1. K₃DyF₆ [P3̄m1]: r²SCAN bulk modulus 44 GPa
2. Be$_3$SiB$_2$ [P4$_2$/nmc]: r²SCAN bulk modulus 163 GPa
3. NaLiMg3S4 [P3m1]: r2SCAN+rVV10 bulk modulus 50 GPa
4. Sb4Te3 [R-3m]: r2SCAN+rVV10 bulk modulus 30 GPa